rev-vdW-DF2 gives CHCHCCHC* → CHCHCCH* + C* on Rh(100) a r‡(C–C), breaking bond of 1.64 angstrom, a rigid-slab imaginary frequency at the first-order saddle point, given as a positive number of 136 cm^-1, a net Bader charge of the adsorbate at the transition state of -0.93 e and a zero-point vibrational energy correction to the forward reaction barrier of -0.12 eV.
transition-state theory on RPBE//r2SCAN+rVV10 predicts that the reaction O-Ni(C5H5)* + N2H4 → O-Ni(NHNH2)* + CpH (co-reactant's ligand exchange; following O-H* + NiCp2 → O-Ni(C5H5)* + CpH; the grafted Ni is bonded to one O of the surface) on α-cristobalite SiO2(101) with 4.9 single silanols per nm² (1.63 nm² cell) (remark: r2SCAN+rVV10 missed its lab check on barriers) has a log10(k/s⁻¹) from the adsorbed state at 400 °C of 0.4.